{"compound": "CaHfO3", "space_group": "R3c", "method": "PBE0", "volume [Å^3/atom]": 13}
{"compound": "Ba2SrY4O9", "space_group": "R3c", "method": "BEEF-vdW", "volume [Å^3/atom]": 17}
{"compound": "tetragonal Pd₂RuCo₂", "space_group": "No. 139", "method": "DFT (r2SCAN)", "volume [Å^3/atom]": 13}
{"compound": "LiPtAs", "space_group": "P213", "method": "DFT (r2SCAN)", "volume [Å^3/atom]": 19}